Computed values

We ran ωB97M-V//ωB97X-D3(BJ) on the gas-phase dissociative electron attachment e⁻ + Hacnac → CH3NHC(CH2)CHC(O)CH3⁻ + H (parent molecule: 4-methylamino-3-penten-2-one) (remark: not checked against measurements) and found that its thermochemical threshold energy at 0 K is 2.05 eV.
We ran ωB97M-V//ωB97X-D3(BJ) on the gas-phase dissociative ionization e⁻ + Hf(NH2)2(NMe2)2 → Hf(NH2)2(NMe2) + NMe2⁺ + 2 e⁻ (remark: not checked against measurements; a ground state's spin is unsure; the ion is taken intact, though it has a lower isomer) and found that its thermochemical threshold energy at 0 K is 12.90 eV.
We ran CCSD(T)//ωB97X-D3(BJ) on the gas-phase dissociative electron attachment e⁻ + AlMe3(CO) → AlMe3⁻ + CO (remark: not checked against measurements) and found that its thermochemical threshold energy at 0 K is 0.31 eV.
We ran ωB97M-V//ωB97X-D3(BJ) on the gas-phase dissociative electron attachment e⁻ + HfCpBr2 → HfBr2⁻ + Cp (remark: not checked against measurements) and found that its thermochemical threshold energy at 0 K is 3.25 eV.
We ran B2GP-PLYP-D3(BJ)//ωB97X-D3(BJ) on dissociative electron attachment to gas-phase MgF yielding F⁻ and Mg (remark: not checked against measurements) and found that its thermochemical threshold energy at 0 K is 1.14 eV.
We ran B2GP-PLYP-D3(BJ)//ωB97X-D3(BJ) on the gas-phase ion-pair formation e⁻ + Co(CO)(NO)(CNMe) → Co(NO)(CNMe)⁻ + CO⁺ + e⁻ (CNMe: methyl isocyanide) (remark: not checked against measurements) and found that its thermochemical threshold energy at 0 K is 14.53 eV.
When the gas-phase dissociative ionization e⁻ + Hdmamp → CH3C(CH2)(CH3)OH + NMe2⁺ + 2 e⁻ (parent molecule: 1-dimethylamino-2-methyl-2-propanol) is calculated with ωB97M-V//ωB97X-D3(BJ) (remark: a ground state's spin is unsure; the ion is taken intact, though it has a lower isomer), the thermochemical threshold energy at 0 K is 12.20 eV.
We ran PBE0-D3(BJ)//ωB97X-D3(BJ) on the appearance of I⁺ from gaseous CCl2I under electron impact (co-products: CCl2 + 2 e⁻) (remark: not checked against measurements) and found that its thermochemical threshold energy at 0 K is 12.24 eV.